First-principles data

Crystal	Symmetry	System	Theory	Remark	Result
wurtzite AlN	P6₃mc	W_Al, charge -1, spin 2, about Cs symmetry, nucleus: N with 3 Al at 1.85 to 1.87 Å and 1 W at 2.09 Å, 2.09 Å from the atom with the most spin	r²SCAN on HSE06 geometries	sensitive to the k-mesh; in a test radical the isotropic part was over 25% off the all-electron value	isotropic ¹⁴N hyperfine coupling a 1.57 MHz; axial ¹⁴N hyperfine coupling b (A∥ = a + 2b) -0.81 MHz
hexagonal InP	P6₃mc	wurtzite structure, in tension along [2-1-10], other stresses relaxed	PBEsol	-	true tensile stress (at 1% tensile strain) 0.86 GPa; true tensile stress (at 2.5% tensile strain) 2.09 GPa; true tensile stress (at 5% tensile strain) 3.94 GPa; true tensile stress (at 7.5% tensile strain) 5.59 GPa; true tensile stress (at 10% tensile strain) 6.96 GPa; true tensile stress (at 12.5% tensile strain) 8.07 GPa
cassiterite (SnO₂)	-	Os_Sn, charge +1, spin 3/2, about D2h symmetry, nucleus: Sn with 6 O at 2.05 to 2.11 Å, 3.21 Å from the atom with the most spin, mean of 2 alike	HSE06	-	net spin on the atom (in its Voronoi cell) 0.015 electrons; net s spin on the atom (in its PAW sphere) 0.014 electrons; net p spin on the atom (in its PAW sphere) 0.009 electrons; net d spin on the atom (in its PAW sphere) 0.003 electrons; net f spin on the atom (in its PAW sphere) 0.001 electrons
GaN(0001) with 75% OH and 25% H₂O on the top-layer Ga sites	-	C atom (in C5H16NSi, which has no bond to the surface; bonded to 3 H and N; one of 2 alike) of reacted SiMe3(NMe2) (turned into C5H16NSi (with H from the slab, with no bond to the surface)), coverage 0.95 per nm²	PBEsol ΔSCF on r²SCAN+rVV10 geometries	its lab check passed, but had no case like this; the slab has an unscreened polarization field; the surface is metastable, as it has a lower form; the slab's own field lowers the top's lines by roughly 0.2 eV against the substrate's; other products may be lower	core-level C 1s binding energy (from the vacuum level of the adsorbate-free surface, calibrated to one measured line) 291.51 eV
SiO₂/4H-SiC(11-20) stack	-	O atom (bonded to 2 Si at 1.63 Å with an angle of 131°; 2.2 Å from the defect's centre; 0.8 Å into the 4H-SiC from the interface) at a Si vacancy (charge -1; spin moment 1 μB; 2.2 Å into the 4H-SiC from the interface) in a stack	HSE06	one small model of the interface; includes a wider rearrangement of the stack; atoms move off their sites	intrinsic-atomic-orbital (IAO) charge of O (ground state) -0.89 e
reaction AlCl3* → AlCl2* + Cl* on Al-terminated RuAl(100) precovered with 2.5 Me-amd per nm²	-	1.61 nm² cell, Me-amd: N,N'-dimethylacetamidinate	harmonic transition-state theory on RPBE//rev-vdW-DF2	the layer rearranges into a higher form than its reference, and a lower one may exist; the barrier may be too high, as the path starts above the reactants' lowest state; the saddle has no imaginary mode on a rigid slab; may be too fast, as any rise to the separated fragments isn't counted	log10 of the forward rate constant in s⁻¹ (200 °C) 6.3; log10 of the forward rate constant in s⁻¹ (300 °C) 7.4; log10 of the forward rate constant in s⁻¹ (400 °C) 8.1
isolated Ni atom adsorbed at the B-type ledge of Hf(0001) (triangular microfacet geometry)	-	-	transition-state theory on PBEsol	the same calculation in r2SCAN+rVV10 missed its lab check on barriers; only a scale, as the barrier is under 3 kT	rate per path of hopping along the step's foot (250 °C) 1.8e+11 s⁻¹; rate per path of hopping along the step's foot (400 °C) 3e+11 s⁻¹
gas-phase dissociation Ti(OMe)3(OSiMe3) → Ti(OMe)2(OSiMe3) + OCH3	-	-	PBE0-D3(BJ)//ωB97X-D3(BJ)	not checked against measurements	bond dissociation energy at 0 K 3.89 eV